We ran DFT-LDA on orthorhombic NiGe in Pnma (+1.5% uniaxial strain along [010]) and found that its density of states within about 0.2 eV of the Fermi level is 0.331 states/eV per atom.